| Compound | Symmetry | System | Theory | Remark | Result |
|---|---|---|---|---|---|
| Ag3PTe4 | Pmn2_1, No. 31 | (100) face, 8.7 Å thick | hybrid DFT (HSE06) | - | calculated minimum direct energy gap 1.915 eV |
| Fe2CrCSn | P4/mmm | neutral Cr-on-Sn antisite, 30-atom cell | DFT (r2SCAN) | doubtful | density of states within about 0.4 eV of the Fermi energy 0.672 states/eV per atom; degree of spin polarisation around EF -24.89 %; cell spin magnetic moment 36.42 μB; largest single-site spin moment (m_max) 3.663 μB |
| Ti4Rh5Cu | P4/mmm, No. 123 | - | DFT (r2SCAN) | - | density of states within about 0.4 eV of the Fermi energy 0.814 states/eV per atom |
| Zr2TaFe | P4mm | (110) surface, 6.6 Å film | DFT (r2SCAN) | - | nearest-neighbor distance averaged over all atoms 2.687 Å; height difference between the highest and lowest nuclei in the film 4.522 Å; shortest nearest-neighbor distance 2.485 Å |